First-principles data

According to HSE06, the point defect V_Ge in zinc-blende SiGe (an ordered alloy, charge -1, spin 1/2, about Cs symmetry, nucleus: Si with 4 Ge at 2.40 to 2.43 Å, 4.14 Å from the atom with the most spin) (remark: a lower, rearranged state exists; the state is in doubt; the ground state is unsure; the isotropic part lacks core polarization) has a principal ²⁹Si hyperfine value (smallest in size) of -21.3 MHz, a principal ²⁹Si hyperfine value (middle in size) of -22.1 MHz and a principal ²⁹Si hyperfine value (largest in size) of -36.2 MHz.
At the LAK + Boltzmann transport with a constant mean free path level, orthorhombic Ba (barium metal) (Cmcm) (r²SCAN geometry, a < c < b setting) (remark: the same calculation in r2SCAN missed its lab check; the structure isn't fully relaxed; the lattice has imaginary phonons at 295 K in one or more functionals) shows an apparent carrier density from the size of the mean Hall coefficient at 295 K of 0.558 ×10²² cm⁻³ and a Hall mobility at 295 K per nm of mean free path of 3.35 cm²/(V s).
At the detailed balance with unit sticking on RPBE//rev-vdW-DF2 level, CO2 adsorbed on the Al-terminated θ-CuAl2(001) surface (remark: the same calculation in rev-vdW-DF2 missed its lab check on binding energies) shows a log10 of the desorption rate constant in s⁻¹ (200 °C) of 9.5, a log10 of the desorption rate constant in s⁻¹ (300 °C) of 10.7 and a log10 of the desorption rate constant in s⁻¹ (400 °C) of 11.5.
According to r²SCAN, Cl at the Σ19 (331)[1-10] symmetric tilt grain boundary in fcc Cu (substituting on the most compressed Cu site, one solute atom per 1.11 nm²) (remark: this method missed its lab check) has a segregation energy from a substitutional site in bulk Cu (negative if bound) of 0.08 eV.
According to detailed balance with unit sticking on r2SCAN+rVV10//rev-vdW-DF2, surface-bound Al(CH3)I2 on aluminum-terminated Al3Ta(110) (remark: the same calculation in rev-vdW-DF2 missed its lab check on binding energies) has a log10 of the desorption rate constant in s⁻¹ (200 °C) of -6.0, a log10 of the desorption rate constant in s⁻¹ (300 °C) of -1.9 and a log10 of the desorption rate constant in s⁻¹ (400 °C) of 0.9.
According to transition-state theory on r2SCAN+rVV10, the reaction Si3H8(g) → Si3H7* + H* (dissociative adsorption) at neighbouring atoms of two dimers in one row (bare Si and bare Si) on bare Si(001)-2×1 surface (2.36 nm² surface cell) (remark: this method missed its lab check on barriers) has a log10 of the rate constant of crossing the barrier in s⁻¹ (from the adsorbed state, 800 °C) of 10.9 and a log10 of the rate constant of crossing the barrier in s⁻¹ (from the adsorbed state, 1000 °C) of 11.1.
At the HSE06 ΔSCF on r2SCAN geometries level, interstitial F next to interstitial F in wurtzite GaN (P63mc) (charge -2, atom: Ga with 2 F at 1.91 Å and 3 N at 1.96 to 1.97 Å, 1.9 Å from the defect) (remark: such values missed their lab check, which had only other elements) shows a core-level Ga 2p binding-energy shift (relative to the perfect crystal) of -0.45 eV.
According to r²SCAN, one excess Cs atom in hydrogenated a-SiCN at 39 at.% H (+1 charge state, Fermi level at the middle of the gap, averaged over supercells using the most stable site in each) (remark: not checked against measurements; the glass is a bond-switching model; the glass settled further in some cells) has a solution energy (against bulk Cs) of -0.84 eV and a solution energy (against a free Cs atom) of -1.51 eV.
According to r2SCAN on HSE06 geometries, a vacancy of Ge in rutile GeO2 (P42/mnm) (charge 0, spin 1, about Cs symmetry, nucleus: O with 2 Ge at 1.78 Å, 2.21 Å from the atom with the most spin, mean of 2 alike) (remark: a lower, rearranged state exists; the state is in doubt; the ground state is unsure; in a test radical the isotropic part was over 25% off the all-electron value) has an isotropic ¹⁷O hyperfine coupling a of -31.5 MHz and an axial ¹⁷O hyperfine coupling b (A∥ = a + 2b) of -7.84 MHz.
According to r²SCAN, slip by 1/2[1-10] on the (111) plane in cubic Pd (palladium) (Fm-3m) (remark: not checked against measurements) has a unstable stacking fault energy (also relaxed sideways) of 228 mJ/m² and a fraction of the slip at the energy's maximum (also relaxed sideways) of 0.3.
According to HSE06 on r2SCAN+rVV10 geometries, Hf0.5Zr0.5O2 (polar orthorhombic Pca2₁) doped with Y on 6.25% of the cation sublattice and charge-balanced by vacancies on 1.56% of O sites (in-plane lattice fixed to the polar phase's (111) plane at +2% biaxial strain, most stable orientation of this phase, one Hf15Zr15Y2O63 special quasirandom structure) (remark: not checked against measurements) has an energy relative to the polar Pca21 film of 0.0 meV per formula unit.
At the RPBE//r2SCAN+rVV10 level, the reaction Al(NMe2)2* + F* + Ga(NMe2)3(g) → Al(NMe2)3* + GaF(NMe2)2(g) at a top Al atom (originally bonded to 3 F and 3 O) on fluorinated α-Al2O3 (0001) surface with an F coverage of 10.2 nm⁻² (with surface reconstruction, 1.37 nm² surface cell) (remark: not checked against measurements; a state may be metastable; the starting site has a lower form; the surface has many rebuilt forms, and lower ones may exist) shows a reaction energy of the ligand's uptake of 1.12 eV.
At the optB88-vdW//rev-vdW-DF2 level, the surface reaction AlH2_ads → AlH_ads + H_ads on single-crystal Rh(111) (remark: the same calculation in rev-vdW-DF2 missed its lab check; a bond is so stretched that an adsorbate may be little more than its pieces) shows an activation barrier from the adsorbed reactant of 0.04 eV.
According to ωB97X-D3(BJ), the In(CH3)3···Cl pre-reaction complex for gas-phase abstraction leading to In(CH2)(CH3)2 + HCl (doublet state) has an entropy at 298 K and 1 bar relative to the separated reactants of -93.6 J/(mol K), a In-Cl distance (additional bond between the two reactants) of 2.37 Å, a In-Cl Mayer bond order (additional bond between the two reactants) of 0.90, a total Hirshfeld charge on the first reactant's atoms of 0.35 e and a net spin population on the first reactant's atoms of 0.98.
At the r2SCAN-D4/SMD//B3LYP-D4 level, the aqueous cleavage of the In-O bond of In(OH)2(H2O)-OZn(OH)(H2O)2 (a cluster model of an oxide of In, Ga, Zn or Sn, such as IGZO or ITO) by F⁻ (3 added explicit waters, c(etchant) = 1 mol/L, via initial addition of the new group to the metal) (remark: this method missed its lab check; the metal has fewer neighbors than in many solids, so may react far more easily than its film; the metal may hold too few waters; ωB97M-V's barriers on metals are below measured ones; forms with a further bridge, which can be much lower, were left out) shows a Gibbs energy barrier at 25 °C (largest rise from the reactants or any minimum reached first) of 38.4 kJ/mol and a log10 of the Eyring rate per bond in s⁻¹ (25 °C, 1 mol/L of etchant) of 6.1.
According to GGA-PBEsol, layered hexagonal (held flat) Zn0.67Mg0.33O with uncompensated vacancies on 2.08% of the O sites (zero stress, one Zn32Mg16O47 special quasirandom structure (SQS)) (remark: not checked against measurements) has a lattice constant a of 3.436 Å and a lattice constant c of 4.361 Å.
According to LAK on r2SCAN geometries, an In atom (neighbours O at 2.03, 2.07, 2.11 and 2.17 Å; nearest metal Ga at 3.24 Å; 4.17 Å from the defect) at an O vacancy (charge +1; the missing O was bonded to 1 In, 2 Ga and 1 Zn; nearest metals In at 2.0 Å, Ga at 2.0 Å, Zn at 2.5 Å, Ga at 2.5 Å and Ga at 3.5 Å) in amorphous In-Ga-Zn oxide (In:Ga:Zn = 3:2:1) (remark: a learned potential made the glass; this form is never the stable one in HSE06) has a net s spin on the atom (in its PAW sphere) of -0.002 electrons, a net p spin on the atom (in its PAW sphere) of -0.003 electrons and a net d spin on the atom (in its PAW sphere) of -0.001 electrons.
According to r²SCAN, the Y adatom on Al-terminated D019 Al3Y(10-11) (most stable bulk-truncated termination) (remark: not checked against measurements; its lowest form is Y on Al's site plus Al adatom; uses lower magnetic states in which it wasn't relaxed; this ideal face wouldn't be stable in equilibrium) has an effective formation energy (against the bulk, stoichiometric crystal at 300 °C) of 1.47 eV.
At the rev-vdW-DF2 level, NH2 adsorbed on the (111) face of iridium with an existing adlayer of 1.2 EtCp/nm² (surface cell area 1.61 nm²) shows a net Bader charge on the adsorbate of -0.23 e, a work function change on adsorption of -0.24 eV and a highest harmonic wavenumber of the adsorbate of 3425 cm-1.
At the HISS level, nitrogen in place of oxygen plus added hydrogen close to where amorphous Al2O3 meets the (001) surface of bixbyite-phase In2O3 (depth into In2O3 (bixbyite) from interface 1: 0.1 Å) (remark: one site in one model; a metastable level in HSE06; the passivant doesn't stay bonded at the defect; includes a wider rearrangement of the stack; the same calculation in HSE06 missed its lab check) shows a transition level above valence band of bixbyite In2O3 (+4/+3) of 1.72 eV, a transition level above valence band of bixbyite In2O3 (+3/+2) of 1.92 eV and a transition level above valence band of bixbyite In2O3 (+2/+1) of 1.70 eV.
According to ωB97M-V//ωB97X-D3(BJ), the gas-phase dissociative electron attachment e⁻ + Sn(allyl)Me3 → SnMe3 + allyl⁻ (remark: not checked against measurements) has a thermochemical threshold energy at 0 K of 1.86 eV.
At the B2GP-PLYP-D3(BJ)//ωB97X-D3(BJ) level, gaseous Si(NH2)(NMe2)3 (name: aminotris(dimethylamino)silane) (remark: not checked against measurements) shows a vertical ionization energy of 7.93 eV and an adiabatic ionization energy of 7.08 eV.
According to GGA-PBEsol, Sc-substituted wurtzite AlN (33.3% of all cation sites) with neighboring c-plane cation layers filled one by one (Al32Sc16N48 supercell, cell shape and volume relaxed to zero stress) has a static permittivity perpendicular to c (at fixed strain) of 10.26 and a static permittivity along c (at fixed strain) of 11.89.
At the HSE06 level, Si:ZrO2 in the monoclinic P21/c structure at 6.25% cation substitution, the dopants filling consecutive adjacent cation planes normal to the polar phase's c axis (Zr30Si2O64 supercell, cell shape and volume relaxed to zero stress) (remark: not checked against measurements) shows a mean optical permittivity of 4.40.
According to optB88-vdW//PBE0-D3(BJ), the gas-phase reaction Al(CH3CH(CH2)CH3)I2 → Al(CH3CH(CH2)CH3)I + I (remark: not checked against measurements) has a reaction enthalpy at 298 K of 319.9 kJ/mol.
According to r2SCAN+rVV10, a C atom (bonded to H and 2 C) of intact adsorbed hexafluoroacetylacetone (enol) on pristine monoclinic ZrO2(-111) (coverage = 0.75/nm2) (remark: at best metastable, as a reacted form is lower) has a bond length C-H of 1.08 Å, a shortest bond length C-C of 1.35 Å, a longest bond length C-C of 1.50 Å and a height above the adsorbate-free surface's top heavy atom of 1.9 Å.
At the r2SCAN on PBEsol geometries level, non-crystalline Ir65P35 (rapidly cooled from the liquid state) (remark: a learned potential made the glass) shows a density of states at the Fermi level of 0.53 states/(eV atom).
According to HSE06, Si on Hf's site in monoclinic HfO2 (P21/c) (in its lowest form at each charge) (remark: the supercell may bias an open shell's anisotropy; it may have changed its form; not checked against measurements) has a transition level above the valence band top at -2% biaxial strain in the (001) plane (0/-1) of 5.287 eV.
At the HSE06 level, the point defect Zn_i in diamond-cubic germanium (Fd-3m) (ground-state configuration in each charge state) (remark: a charge isn't stable at this strain) shows a transition level above the valence band top at -2% biaxial strain in the (001) plane (+2/+1) of -0.044 eV, a transition level above the valence band top at +2% biaxial strain in the (001) plane (+2/+1) of -0.141 eV and a transition level above the valence band top at -1% strain under uniaxial stress along [110] (+2/+1) of -0.013 eV.
At the r2SCAN+rVV10 level, V_O near the a-Al2O3/a-InGaZnO4 interface (0.6 Å into the amorphous Al2O3 from interface 1, total charge 0, reaction: the O vacancy + H2 → 2 H on its cations) (remark: one path at one site in one model; may include a change elsewhere in the stack; its electrons have left the vacancy; not checked against measurements) shows a reverse barrier of 0.92 eV.
According to r2SCAN+rVV10, Hf0.5Zr0.5O2 (polar orthorhombic Pca2₁) doped with Lu on 18.8% of the cation sublattice and charge-balanced by vacancies on 4.69% of O sites (zero stress, one Hf13Zr13Lu6O61 special quasirandom structure (SQS)) (remark: the polar phase is strongly distorted) has a mean Bader charge of Lu of 2.22 e, a mean Bader charge of Hf of 2.72 e, a mean Bader charge of Zr of 2.68 e and a mean Bader charge of O of -1.37 e.
At the HSE06 level, the point defect Al_In in bixbyite indium(III) oxide (charge +1, spin 1/2, on the In site with 6 O at a mean 2.19 Å, about C2 symmetry, nucleus: In with 6 O at 2.12 to 2.34 Å, 2.34 Å from the atom with the most spin, mean of 2 alike) shows a quadrupole coupling eQVzz/h of ¹¹⁵In of 218 MHz, a field-gradient asymmetry η of 0.49, a net spin on the atom (in its Voronoi cell) of -0.004 electrons, a net s spin on the atom (in its PAW sphere) of -0.002 electrons and a net p spin on the atom (in its PAW sphere) of -0.003 electrons.